crystal, symmetry, system, functional, remark, result
YNbN₂, #194, temperature: 300, HSE06 hybrid DFT, -, "lattice contribution to the thermal conductivity at room temperature, maximum over all directions (Boltzmann transport, HSE06) 109.71 W/mK; Tr(κ_L)/3 of the isotope-pure crystal at room temperature from the phonon Boltzmann equation with HSE06 94.61 W/mK; fraction of the scattering of heat-carrying phonons arising from four-phonon (4ph) processes in an HSE06 Boltzmann transport calculation at room temperature 9.3 %; phonon mean-free-path at a normalised accumulated thermal conductivity of 0.5 at room temperature (Peierls–Boltzmann equation, HSE06) 171.2 nm; lattice thermal conductivity κ_a at room temperature (Boltzmann transport, HSE06 hybrid functional) 109.71 W/mK; BTE-calculated LTC along the b axis at room temperature using HSE06 109.71 W/mK"
ordered Cd₀.₂Zn₀.₈Te, #156, -, HSE06 hybrid DFT, -, "lattice contribution to the thermal conductivity at room temperature, maximum over all directions (Boltzmann transport, HSE06) 7.67 W/mK"
monazite-type BiPO4, P21/c, temperature: 300, HSE06 hybrid DFT, -, "lattice contribution to the thermal conductivity at room temperature, maximum over all directions (Boltzmann transport, HSE06) 1.49 W/mK; Tr(κ_L)/3 of the isotope-pure crystal at room temperature from the phonon Boltzmann equation with HSE06 1.20 W/mK; fraction of the scattering of heat-carrying phonons arising from four-phonon (4ph) processes in an HSE06 Boltzmann transport calculation at room temperature 17.5 %; phonon mean-free-path at a normalised accumulated thermal conductivity of 0.5 at room temperature (Peierls–Boltzmann equation, HSE06) 1.3 nm; lattice thermal conductivity κ_a at room temperature (Boltzmann transport, HSE06 hybrid functional) 1.45 W/mK; BTE-calculated LTC along the b axis at room temperature using HSE06 1.10 W/mK"
LiAlTiO₄, #95, temperature: 300, HSE06 hybrid DFT, -, "lattice contribution to the thermal conductivity at room temperature, maximum over all directions (Boltzmann transport, HSE06) 7.00 W/mK; Tr(κ_L)/3 of the isotope-pure crystal at room temperature from the phonon Boltzmann equation with HSE06 6.68 W/mK; fraction of the scattering of heat-carrying phonons arising from four-phonon (4ph) processes in an HSE06 Boltzmann transport calculation at room temperature 6.9 %; phonon mean-free-path at a normalised accumulated thermal conductivity of 0.5 at room temperature (Peierls–Boltzmann equation, HSE06) 64.3 nm; lattice thermal conductivity κ_a at room temperature (Boltzmann transport, HSE06 hybrid functional) 6.47 W/mK; BTE-calculated LTC along the b axis at room temperature using HSE06 6.47 W/mK"
Mg2SnGeP4, I-4, temperature: 300, HSE06 hybrid DFT, -, "lattice contribution to the thermal conductivity at room temperature, maximum over all directions (Boltzmann transport, HSE06) 20.08 W/mK; Tr(κ_L)/3 of the isotope-pure crystal at room temperature from the phonon Boltzmann equation with HSE06 19.93 W/mK; fraction of the scattering of heat-carrying phonons arising from four-phonon (4ph) processes in an HSE06 Boltzmann transport calculation at room temperature 6.3 %; phonon mean-free-path at a normalised accumulated thermal conductivity of 0.5 at room temperature (Peierls–Boltzmann equation, HSE06) 219.4 nm; lattice thermal conductivity κ_a at room temperature (Boltzmann transport, HSE06 hybrid functional) 18.27 W/mK; BTE-calculated LTC along the b axis at room temperature using HSE06 18.27 W/mK"
CuGeAsSe, Pmn21, temperature: 300, HSE06 hybrid DFT, k-mesh untested, "lattice contribution to the thermal conductivity at room temperature, maximum over all directions (Boltzmann transport, HSE06) 9.09 W/mK; Tr(κ_L)/3 of the isotope-pure crystal at room temperature from the phonon Boltzmann equation with HSE06 7.62 W/mK; lattice thermal conductivity κ_a at room temperature (Boltzmann transport, HSE06 hybrid functional) 9.09 W/mK; BTE-calculated LTC along the b axis at room temperature using HSE06 6.34 W/mK; c-axis κ_l at room temperature obtained by solving the BTE at the HSE06 level 7.14 W/mK"
MgNiMn₃O₈, #31, temperature: 300, HSE06 hybrid DFT, without scattering by spins, "lattice contribution to the thermal conductivity at room temperature, maximum over all directions (Boltzmann transport, HSE06) 19.98 W/mK; Tr(κ_L)/3 of the isotope-pure crystal at room temperature from the phonon Boltzmann equation with HSE06 16.14 W/mK; lattice thermal conductivity κ_a at room temperature (Boltzmann transport, HSE06 hybrid functional) 19.98 W/mK; BTE-calculated LTC along the b axis at room temperature using HSE06 18.65 W/mK; c-axis κ_l at room temperature obtained by solving the BTE at the HSE06 level 9.26 W/mK"
NdBiO₂Br₂, #129, temperature: 300, HSE06+D3, -, "lattice contribution to the thermal conductivity at room temperature, maximum over all directions (Boltzmann transport, HSE06) 3.93 W/mK; Tr(κ_L)/3 of the isotope-pure crystal at room temperature from the phonon Boltzmann equation with HSE06 2.85 W/mK; fraction of the scattering of heat-carrying phonons arising from four-phonon (4ph) processes in an HSE06 Boltzmann transport calculation at room temperature 13.2 %; phonon mean-free-path at a normalised accumulated thermal conductivity of 0.5 at room temperature (Peierls–Boltzmann equation, HSE06) 13.2 nm"
Gd₃CuO₆, #2, temperature: 300, HSE06 hybrid DFT, without scattering by spins, "lattice contribution to the thermal conductivity at room temperature, maximum over all directions (Boltzmann transport, HSE06) 4.26 W/mK; Tr(κ_L)/3 of the isotope-pure crystal at room temperature from the phonon Boltzmann equation with HSE06 3.92 W/mK; lattice thermal conductivity κ_a at room temperature (Boltzmann transport, HSE06 hybrid functional) 4.10 W/mK; BTE-calculated LTC along the b axis at room temperature using HSE06 4.25 W/mK; c-axis κ_l at room temperature obtained by solving the BTE at the HSE06 level 3.44 W/mK"
AgGa₂AsSe₂, #119, temperature: 300, HSE06 hybrid DFT, -, "lattice contribution to the thermal conductivity at room temperature, maximum over all directions (Boltzmann transport, HSE06) 3.11 W/mK; Tr(κ_L)/3 of the isotope-pure crystal at room temperature from the phonon Boltzmann equation with HSE06 2.58 W/mK; fraction of the scattering of heat-carrying phonons arising from four-phonon (4ph) processes in an HSE06 Boltzmann transport calculation at room temperature 21.8 %; phonon mean-free-path at a normalised accumulated thermal conductivity of 0.5 at room temperature (Peierls–Boltzmann equation, HSE06) 21.0 nm; lattice thermal conductivity κ_a at room temperature (Boltzmann transport, HSE06 hybrid functional) 3.11 W/mK; BTE-calculated LTC along the b axis at room temperature using HSE06 3.11 W/mK"
trirutile Cr₂WO₆, -, temperature: 300, HSE06 hybrid DFT, without scattering by spins, "lattice contribution to the thermal conductivity at room temperature, maximum over all directions (Boltzmann transport, HSE06) 25.60 W/mK; Tr(κ_L)/3 of the isotope-pure crystal at room temperature from the phonon Boltzmann equation with HSE06 25.25 W/mK; lattice thermal conductivity κ_a at room temperature (Boltzmann transport, HSE06 hybrid functional) 24.59 W/mK; BTE-calculated LTC along the b axis at room temperature using HSE06 24.59 W/mK; c-axis κ_l at room temperature obtained by solving the BTE at the HSE06 level 25.60 W/mK"
Ba2SrY2Cu2PtO10, C2/m, temperature: 300, HSE06 hybrid DFT, without scattering by spins, "lattice contribution to the thermal conductivity at room temperature, maximum over all directions (Boltzmann transport, HSE06) 3.62 W/mK; Tr(κ_L)/3 of the isotope-pure crystal at room temperature from the phonon Boltzmann equation with HSE06 3.19 W/mK; lattice thermal conductivity κ_a at room temperature (Boltzmann transport, HSE06 hybrid functional) 2.95 W/mK; BTE-calculated LTC along the b axis at room temperature using HSE06 3.62 W/mK; c-axis κ_l at room temperature obtained by solving the BTE at the HSE06 level 3.25 W/mK"
Ba₃Sr₄O₇, #166, temperature: 300, HSE06 hybrid DFT, -, "lattice contribution to the thermal conductivity at room temperature, maximum over all directions (Boltzmann transport, HSE06) 3.51 W/mK; Tr(κ_L)/3 of the isotope-pure crystal at room temperature from the phonon Boltzmann equation with HSE06 3.40 W/mK; fraction of the scattering of heat-carrying phonons arising from four-phonon (4ph) processes in an HSE06 Boltzmann transport calculation at room temperature 16.7 %; phonon mean-free-path at a normalised accumulated thermal conductivity of 0.5 at room temperature (Peierls–Boltzmann equation, HSE06) 12.0 nm; lattice thermal conductivity κ_a at room temperature (Boltzmann transport, HSE06 hybrid functional) 3.51 W/mK; BTE-calculated LTC along the b axis at room temperature using HSE06 3.51 W/mK"
lead-tin yellow type I (Pb₂SnO₄), #135, temperature: 300, HSE06 hybrid DFT, -, "lattice contribution to the thermal conductivity at room temperature, maximum over all directions (Boltzmann transport, HSE06) 5.93 W/mK; Tr(κ_L)/3 of the isotope-pure crystal at room temperature from the phonon Boltzmann equation with HSE06 4.03 W/mK; fraction of the scattering of heat-carrying phonons arising from four-phonon (4ph) processes in an HSE06 Boltzmann transport calculation at room temperature 12.4 %; phonon mean-free-path at a normalised accumulated thermal conductivity of 0.5 at room temperature (Peierls–Boltzmann equation, HSE06) 63.3 nm; lattice thermal conductivity κ_a at room temperature (Boltzmann transport, HSE06 hybrid functional) 3.03 W/mK; BTE-calculated LTC along the b axis at room temperature using HSE06 3.03 W/mK"
chalcopyrite BeGeAs₂, -, temperature: 300, HSE06 hybrid DFT, -, "lattice contribution to the thermal conductivity at room temperature, maximum over all directions (Boltzmann transport, HSE06) 50.98 W/mK; Tr(κ_L)/3 of the isotope-pure crystal at room temperature from the phonon Boltzmann equation with HSE06 53.54 W/mK; fraction of the scattering of heat-carrying phonons arising from four-phonon (4ph) processes in an HSE06 Boltzmann transport calculation at room temperature 5.8 %; phonon mean-free-path at a normalised accumulated thermal conductivity of 0.5 at room temperature (Peierls–Boltzmann equation, HSE06) 513.6 nm; lattice thermal conductivity κ_a at room temperature (Boltzmann transport, HSE06 hybrid functional) 50.98 W/mK; BTE-calculated LTC along the b axis at room temperature using HSE06 50.98 W/mK"
Ca₂InTaO₆, #146, -, HSE06 hybrid DFT, -, "lattice contribution to the thermal conductivity at room temperature, maximum over all directions (Boltzmann transport, HSE06) 6.66 W/mK"